HISS predicts that N on O's site near the interface of amorphous HfO2 on amorphous In3GaZn2O8 (2.6 Å into the amorphous In3GaZn2O8 from interface 1, at a site bonded to 3 In + 1 Zn) (remark: one site in one model; a metastable level in HSE06; the same calculation in HSE06 missed its lab check) has a 0/-1 trap level above the valence band edge of amorphous In$_{3}$GaZn$_{2}$O$_{8}$ of 1.83 eV. HISS gives an O vacancy decorated with NH near the interface of amorphous Al$_{2}$O$_{3}$ on amorphous In$_{3}$GaZn$_{2}$O$_{8}$ (0.4 Å into the amorphous In3GaZn2O8 from interface 1) (remark: one site in one model; a metastable level in HSE06; the passivant doesn't stay bonded at the defect; includes a wider rearrangement of the stack; an unsure charge correction; its depth differs with its charge; the same calculation in HSE06 missed its lab check) a +6/+5 trap level above the valence band edge of amorphous In$_{3}$GaZn$_{2}$O$_{8}$ of 2.17 eV and a +5/+4 trap level above the valence band edge of amorphous In$_{3}$GaZn$_{2}$O$_{8}$ of 1.60 eV.